- SiCl<sub>4</sub>(ads) on a-SiO<sub>2</sub>, OH site density 4.1 /nm², adsorbed without dissociation, 0.69/nm²: RPA@PBEsol//r2SCAN+rVV10 (remark: not checked against measurements; one small patch, and a learned potential made the glass; the surface is metastable, as it has a lower form) electronic adsorption energy ΔE<sub>ads</sub>, exothermic negative -0.45 eV